With r²SCAN+rVV10, we obtain for Cs4Rb2BiSb in No. 187 a nearest neighbours (Rb–Bi) of 3.70 Å, a nearest neighbours (Rb–Sb) of 3.70 Å, a nearest neighbours (Cs–Cs) of 3.88 Å and a nearest neighbours (Cs–Sb) of 3.93 Å.
Calculations on LaHfCo10 in Pmmm with r2SCAN meta-GGA yield a nearest neighbours (Co–Co) of 2.35 Å, a nearest neighbours (Hf–Co) of 2.61 Å and a nearest neighbours (La–Co) of 2.95 Å.
Calculations on Rb3Mn2PdCl9 in No. 164 with r²SCAN+U+rVV10 yield a nearest neighbours (Mn–Cl) of 2.48 Å, a nearest neighbours (Pd–Cl) of 2.51 Å and a nearest neighbours (Rb–Cl) of 3.52 Å.
With r2SCAN meta-GGA, we obtain for BaAg2PbF8 in I-4 a nearest neighbours (Pb–F) of 2.19 Å, a nearest neighbours (Ag–F) of 2.31 Å and a nearest neighbours (Ba–F) of 2.61 Å.
With r2SCAN meta-GGA, we obtain for Hf3NiAu2Al3 in P-62m a nearest neighbours (Ni–Al) of 2.55 Å, a nearest neighbours (Au–Al) of 2.62 Å and a nearest neighbours (Hf–Ni) of 2.69 Å.
Calculations on Ba3As4O in No. 14 with r²SCAN+rVV10 yield a nearest neighbours (As–As) of 2.43 Å and a nearest neighbours (Ba–O) of 2.44 Å.
Calculations on Rb3SnBr6 in No. 148 with r²SCAN+rVV10 yield a nearest neighbours (Sn–Br) of 2.63 Å and a nearest neighbours (Rb–Br) of 3.34 Å.
With r2SCAN meta-GGA, we obtain for Ta4SiC2P in No. 187 a nearest neighbours (Ta–C) of 2.21 Å, a nearest neighbours (Ta–P) of 2.56 Å and a nearest neighbours (Ta–Si) of 2.63 Å.
With r²SCAN+rVV10, we obtain for Rb4Mg3Cl10 in I4/mmm a nearest neighbours (Mg–Cl) of 2.47 Å and a nearest neighbours (Rb–Cl) of 3.24 Å.
Calculations on MgRh3Ir2 in C2/m with r2SCAN meta-GGA yield a nearest neighbours (Rh–Rh) of 2.67 Å, a nearest neighbours (Rh–Ir) of 2.68 Å and a nearest neighbours (Mg–Rh) of 2.71 Å.
With r2SCAN meta-GGA, we obtain for Li3MnCr2S6 in No. 12 a nearest neighbours (Mn–S) of 2.40 Å, a nearest neighbours (Cr–S) of 2.41 Å and a nearest neighbours (Li–S) of 2.52 Å.
Calculations on La2Pt6SnB in No. 166 with r2SCAN meta-GGA yield a nearest neighbours (Pt–B) of 2.10 Å, a nearest neighbours (Pt–Sn) of 2.68 Å and a nearest neighbours (La–Pt) of 3.06 Å.
Calculations on SrBiCr2O6 in No. 1 with r²SCAN+U yield a nearest neighbours (Cr–O) of 1.84 Å, a nearest neighbours (Bi–O) of 2.24 Å and a nearest neighbours (Sr–O) of 2.51 Å.
Calculations on BaZnIn2Al in No. 119 with r2SCAN meta-GGA yield a nearest neighbours (In–Al) of 2.79 Å, a nearest neighbours (Zn–In) of 2.79 Å and a nearest neighbours (Ba–In) of 3.63 Å.
With r2SCAN meta-GGA, we obtain for Li5TaO5 in No. 15 a nearest neighbours (Ta–O) of 1.86 Å and a nearest neighbours (Li–O) of 1.90 Å.
With r2SCAN meta-GGA, we obtain for Rb3Sc(OH)6 in No. 167 a nearest neighbours (O–H) of 0.96 Å, a nearest neighbours (Sc–O) of 2.14 Å and a nearest neighbours (Rb–O) of 2.85 Å.
Calculations on Bi2MgMnS4Br2 in No. 12 with r2SCAN meta-GGA yield a nearest neighbours (Mn–S) of 2.51 Å, a nearest neighbours (Bi–S) of 2.60 Å, a nearest neighbours (Mg–S) of 2.60 Å and a nearest neighbours (Mg–Br) of 2.68 Å.
Calculations on SrLaCuSe3 in Cmcm with r²SCAN+rVV10 yield a nearest neighbours (Cu–Se) of 2.45 Å, a nearest neighbours (La–Se) of 2.97 Å and a nearest neighbours (Sr–Se) of 3.12 Å.
Calculations on RbCaCoH6 in No. 216 with r2SCAN meta-GGA yield a nearest neighbours (Co–H) of 1.55 Å, a nearest neighbours (Ca–H) of 2.68 Å and a nearest neighbours (Rb–H) of 2.68 Å.
Calculations on SrLa3Al8 in No. 156 with r2SCAN meta-GGA yield a nearest neighbours (Al–Al) of 2.82 Å, a nearest neighbours (La–Al) of 3.32 Å and a nearest neighbours (Sr–Al) of 3.38 Å.
With r2SCAN meta-GGA, we obtain for Ba2UO5 in No. 15 a nearest neighbours (U–O) of 2.00 Å and a nearest neighbours (Ba–O) of 2.62 Å.
With r2SCAN meta-GGA, we obtain for Y2SnSi in No. 38 a nearest neighbours (Sn–Si) of 2.77 Å and a nearest neighbours (Y–Si) of 2.94 Å.
Calculations on Am2O2Cl in No. 164 with r2SCAN meta-GGA yield a nearest neighbours (Am–O) of 2.34 Å and a nearest neighbours (Am–Cl) of 3.14 Å.
With r2SCAN meta-GGA, we obtain for Ba2Pd6GeSb in No. 12 a nearest neighbours (Pd–Ge) of 2.48 Å, a nearest neighbours (Pd–Sb) of 2.64 Å and a nearest neighbours (Ba–Pd) of 3.22 Å.
Calculations on Mg6ZnFeO8 in No. 123 with r²SCAN+U yield a nearest neighbours (Mg–O) of 2.07 Å, a nearest neighbours (Fe–O) of 2.11 Å and a nearest neighbours (Zn–O) of 2.11 Å.
Calculations on Na3AsSO3·7H2O in No. 4 with r2SCAN meta-GGA yield a nearest neighbours (H–O) of 0.97 Å, a nearest neighbours (As–O) of 1.69 Å, a nearest neighbours (As–S) of 2.14 Å and a nearest neighbours (Na–O) of 2.27 Å.
With r2SCAN meta-GGA, we obtain for RuRh5Pd2 in No. 139 a nearest neighbours (Rh–Rh) of 2.65 Å, a nearest neighbours (Ru–Rh) of 2.65 Å and a nearest neighbours (Pd–Pd) of 2.70 Å.
Calculations on Nb3Rh4Pd in Pmma with r2SCAN meta-GGA yield a nearest neighbours (Nb–Rh) of 2.71 Å and a nearest neighbours (Rh–Pd) of 2.73 Å.
With r²SCAN+rVV10, we obtain for Ba2IClF2 in No. 99 a nearest neighbours (Ba–F) of 2.60 Å, a nearest neighbours (Ba–Cl) of 3.28 Å and a nearest neighbours (Ba–I) of 3.54 Å.
Calculations on C16H14Ag4I5N in No. 7 with r²SCAN+rVV10 yield a nearest neighbours (C–H) of 1.08 Å, a nearest neighbours (C–N) of 1.34 Å, a nearest neighbours (C–C) of 1.37 Å and a nearest neighbours (Ag–I) of 2.80 Å.
Calculations on NbRhAs2 in No. 62 with r2SCAN meta-GGA yield a nearest neighbours (Rh–As) of 2.44 Å and a nearest neighbours (Nb–As) of 2.63 Å.
With r2SCAN meta-GGA, we obtain for Ca3In in P63/mmc a nearest neighbours (Ca–In) of 3.22 Å.